With r2SCAN meta-GGA, we obtain for monoclinic Ag$_2$NpS$_4$Tl$_2$ (C2/m) a hole effective mass along the b axis of 0.59 mₑ, a m$_h$* (3° from a) of 1.6 mₑ and a m* of holes at 3° from the normal to (001) of 7.9 mₑ. With r2SCAN+U, we obtain for wolframite-type MnMoO$_4$ (P2/c) a d$_{NN}$(Mo–O) of 1.78 Å and a d$_{NN}$(Mn–O) of 2.08 Å. With r2SCAN meta-GGA, we obtain for tetragonal Ca$_2$Ge$_3$NiPt$_4$ (P-4m2) a DOS at E$_F$ of 0.61 per eV per atom. With r2SCAN meta-GGA, we obtain for hexagonal Au$_3$Ga$_6$La$_2$ (P-62m) an average Bader volume of La of 22.4 Å3, an average Bader volume of Au of 26.3 Å3 and an average Bader volume of Ga of 17.9 Å3. With r2SCAN meta-GGA, we obtain for K2Pa2O5F2 (I4/mmm) an effective mass of electrons of 13.00 mₑ. Calculations on tetragonal Ir$_3$Nb$_2$Ta (P4/mmm) with r2SCAN meta-GGA yield a real part of the dielectric function at 633 nm of 15 and an imaginary relative permittivity (2nk) at 633 nm of 21. Calculations on cubic Br$_3$GaLa$_3$ (Pm-3m) with r2SCAN+rVV10 yield an Im ε$_{inter}$ at ħω = 0.5 eV of 15, an Im ε$_{inter}$ at ħω = 0.75 eV of 14, an Im ε$_{inter}$ at ħω = 1 eV of 12, an Im ε$_{inter}$ at ħω = 1.25 eV of 16, an Im ε$_{inter}$ at ħω = 1.5 eV of 12 and an Im ε$_{inter}$ at ħω = 2 eV of 7.4. Calculations on hexagonal AgCa$_3$Ga$_3$Sn$_2$ (P-62m) with r2SCAN meta-GGA yield an electron occupation of the 4d subshell per silver atom of 9.7, a mean energy of the filled silver 4d states measured from the Fermi level of -5.29 eV, an electron occupation of the 4s subshell per gallium atom of 1.3, a mean energy of the filled gallium 4s states measured from the Fermi level of -6.09 eV, an electron occupation of the 4p subshell per gallium atom of 2.5 and a mean energy of the filled gallium 4p states measured from the Fermi level of -2.88 eV. With r2SCAN meta-GGA, we obtain for rhombohedral AuGaSn$_2$ (R3m) a DOS at E$_F$ of 0.41 per eV per atom. Calculations on Ho2Si2O7 (P-1) with r2SCAN meta-GGA yield an effective mass of electrons of 0.55 mₑ. With r2SCAN meta-GGA, we obtain for hexagonal Al$_2$Ba$_5$ClIn$_2$IrO$_{13}$ (P6$_3$/mmc) an average Bader charge of Ba of 1.61 e, an average Bader charge of In of 1.94 e, an average Bader charge of Al of 2.56 e, an average Bader charge of Ir of 1.91 e, an average Bader charge of O of -1.40 e and an average Bader charge of Cl of -0.81 e. Calculations on hexagonal CRhV$_2$ (P6$_3$/mmc) with r2SCAN meta-GGA yield a bare Drude plasma energy of 4.52 eV, a smallest principal Drude plasma energy ħω_p of 3.92 eV, a lowest bulk plasmon energy of 11.85 eV, a plasmonic figure of merit −ε′/ε″ at 633 nm of 0.28, a solar absorptance at zero transmittance of 33 % and a daylight transmittance of a 10 nm film of 14 %.